Simulation summary

Q: What does optB88-vdW give for Ta2MoSe4Te2 (space group P3m1) (-3.6% uniaxial strain along [11-20], other dimensions held)?
A: The density of states within about 0.2 eV of the Fermi level is 0.669 states/eV per atom.

Task: estimate the r2SCAN+D3(BJ)-ATM result for Fr<sub>2</sub>Na<sub>3</sub>Cl<sub>5</sub> (space group No. 12) (remark: doubtful).
Answer: hole mass (harmonic mean over directions) 3.834 m_e